{"formula": "cubic magnesium silicide", "case": "under biaxial strain of +3% in the (110) plane, other dimensions fixed", "xc": "PET-OMAD-S (machine-learned potential)", "total energy per atom referenced to zero strain [meV atom⁻¹]": 14.95, "mean in-plane stress (negative in compression) [GPa]": 3.530}
{"formula": "RbCd₃ZnPAs₂", "sg": "Pmm2", "xc": "PBEsol+D3(BJ)+U", "volume [Å3/atom]": 22.8}
{"formula": "Ga₃AlSb₄", "sg": "P4̄3m", "xc": "r2SCAN", "average lattice thermal conductivity at 300 K [W/mK]": 40.59, "mean κ_lat of the monoisotopic crystal at T = 300 K [W/mK]": 41.51}
{"formula": "LiSc₂NbO₆", "sg": "R3", "case": "+4.5% isotropic strain within the (0001) plane", "xc": "PBEsol0+SOC", "volume [Å3/atom]": 12.0}
{"formula": "BeCdSnSiP₄", "sg": "I4̄", "xc": "r2SCAN", "crystal density [g/cc]": 3.923, "average nearest-neighbor distance [Å]": 2.316, "unit-cell edge length a [Å]": 5.468, "length of lattice vector c [Å]": 11.10, "mean nearest-neighbour (NN) distance of tin for a coordination number of 4 [Å]": 2.501, "mean nearest-neighbour (NN) distance of silicon for a coordination number of 4 [Å]": 2.281}
{"formula": "Ta₄Ru₃", "sg": "P6/mmm", "xc": "PET-OMat-S (machine-learned potential)", "volume [Å3/atom]": 16.6}
{"formula": "SiF₃", "sg": "Fm3̄m", "xc": "PET-MAD-S 1.6 (machine-learned potential)", "heat of formation [eV per atom]": -2.75}
{"formula": "Ga₂SeTe₂", "sg": "Imm2", "xc": "LAK", "remark": "doubtful", "harmonic mean of the directional hole effective masses [m₀]": 0.438}